Computed values

## SnSi8C (11-20) (space group R3m), film thickness 7.5 Å
r²SCAN results
remark: doubtful: it includes the strain energy of another functional's geometry
surface energy: 0.90 J/m2

## SrY2S3 (space group P-3m1), (11-20) surface, 7.9 Å film
HSE06 results
calculated band gap: 0.00 eV

## La5Ti2O12 (space group C2/m), point defect Vac(La)^{0} (site 2 of 3), 38-atom supercell, referenced to the pure elements
PET-OMat-S (machine-learned potential) results
defect formation energy: 13.32 eV

## Sc2InS (11-20) (space group R3m), film thickness 8.8 Å
vdW-DF3-opt2 results
work function: 3.34 eV

## Co3Ga2Al (110) (space group P4/mmm), film thickness 4.0 Å
HSE06 results
remark: doubtful: it includes the strain energy of another functional's geometry
surface energy: 0.86 J/m2

## MoPtPd (space group Imm2)
r2SCAN-L results
density of states within about 0.2 eV of the Fermi level: 0.679 states/eV per atom
mean Fermi velocity: 4.598 10⁵ m/s

## KBiO2 (100) (space group C2/c), film thickness 15.9 Å
HSE06 results
ionization energy: 5.81 eV

## scandium monogermanide, thin (001)-oriented layer, about 10 Å thick, with yttrium in place of the outermost scandium
HSE06 results
calculated band gap: 0.00 eV